Task: estimate the HSE result for tetragonal In₂AlP₂As in I4̄m2, No. 119.
Answer: computed band-gap energy 1.73 eV

Task: estimate the WC result for hexagonal RuPd₅ in P6̄2m, No. 189.
Answer: computed band-gap energy 0.00 eV

Q: What does HSE12s give for tetragonal ZrIn₂Ga in P4/mmm, No. 123?
A: The computed band-gap energy is 0.00 eV.

Task: estimate the HISS+SOC result for TaNi6Cd in P4/mmm (on the lattice of TaNi6In).
Answer: computed band-gap energy 0.00 eV

Q: What does HSE give for tetragonal Ti₂HfSb in P4/mmm, No. 123?
A: The computed band-gap energy is 0.00 eV.

Task: estimate the HISS result for monoclinic Ca₃In₆BiSb₂ in C2/m, No. 12.
Answer: computed band-gap energy 0.00 eV

Q: What does r²SCAN give for cubic Ag₃NbS₄ in P4̄3m, No. 215?
A: The computed band-gap energy is 1.87 eV.

Q: What does HSE give for monoclinic Rb₂BiSbO₄ in C2, No. 5 (+1.5% uniaxial deformation along [100])?
A: The computed band-gap energy is 3.00 eV.